Compound & Space group & Case & Theory & Result \\
\hline
B2NP & P3m1, no. 156 & +3% biaxial strain in the (10-10) plane, other dimensions held & PBEsol & minimum optical phonon frequency ω_min at the Γ point (imaginary modes negative) 275.1 cm^-1 \\
MgCuAl & Imma, no. 74 & - & r2SCAN & minimum optical phonon frequency ω_min at the Γ point (imaginary modes negative) 104.1 cm^-1 \\
SrO2 & Pa-3, no. 205 & - & PBEsol & minimum optical phonon frequency ω_min at the Γ point (imaginary modes negative) 75.65 cm^-1; ⟨ε∞⟩ 3.254; directionally averaged long-wavelength refractive index 1.804; birefringence (ne − no) 0.000 \\
Ti5C2N3 & P-6m2, no. 187 & - & PBEsol & minimum optical phonon frequency ω_min at the Γ point (imaginary modes negative) 25.83 cm^-1 \\
Ti6Al2O & P-3m1, no. 164 & on the lattice of Ti6In2O & MACE-MPA-0 (machine-learned potential) & minimum optical phonon frequency ω_min at the Γ point (imaginary modes negative) 95.54 cm^-1 \\
TaSnSSe3 & P3m1, no. 156 & - & r²SCAN+D3(BJ) & minimum optical phonon frequency ω_min at the Γ point (imaginary modes negative) 22.55 cm^-1 \\
Ga3AlPAs3 & Pmm2, no. 25 & - & r2SCAN & minimum optical phonon frequency ω_min at the Γ point (imaginary modes negative) 77.28 cm^-1; mean phonon thermal conductivity κph at a temperature of 300 K 31.42 W/m·K; Tr(κL)/3 at 300 K with zero isotopic mass variance 32.03 W/m·K \\
RuTiAl & I4mm, no. 107 & +6.75% shear strain between [110] and [001] & PBEsol & minimum optical phonon frequency ω_min at the Γ point (imaginary modes negative) 172.8 cm^-1 \\
Li2MgCl2Br2 & Cmmm, no. 65 & - & PBEsol & minimum optical phonon frequency ω_min at the Γ point (imaginary modes negative) 74.62 cm^-1; ⟨ε∞⟩ 3.244; directionally averaged long-wavelength refractive index 1.801 \\
Hf2Mo & P4/mmm, no. 123 & - & MACE-MPA-0 (machine-learned potential) & minimum optical phonon frequency ω_min at the Γ point (imaginary modes negative) 45.59 cm^-1 \\
YBS3 & C2/m, no. 12 & +1.5% biaxial strain in the (001) plane & r2SCAN & minimum optical phonon frequency ω_min at the Γ point (imaginary modes negative) 103.0 cm^-1 \\
Sr3Ca3Pt3Ag2Au & C2, no. 5 & +2.4% biaxial strain in the (100) plane, other dimensions held & PBEsol & minimum optical phonon frequency ω_min at the Γ point (imaginary modes negative) 48.14 cm^-1 \\
Sn2HfS2Se4 & P3m1, no. 156 & - & r²SCAN+D3(BJ) & minimum optical phonon frequency ω_min at the Γ point (imaginary modes negative) 17.36 cm^-1 \\
RbLi2SbBr6 & R-3, no. 148 & - & r2SCAN & minimum optical phonon frequency ω_min at the Γ point (imaginary modes negative) 40.00 cm^-1; ⟨ε∞⟩ 3.188; directionally averaged long-wavelength refractive index 1.786; birefringence (ne − no) -0.231 \\
Co4N & Pm-3m, no. 221 & +1% uniaxial strain along [111] & PET-OMat-S (machine-learned potential) & minimum optical phonon frequency ω_min at the Γ point (imaginary modes negative) 104.2 cm^-1 \\
VPt3 & Pm-3m, no. 221 & +3% uniaxial strain along [001] & LDA & minimum optical phonon frequency ω_min at the Γ point (imaginary modes negative) 95.56 cm^-1 \\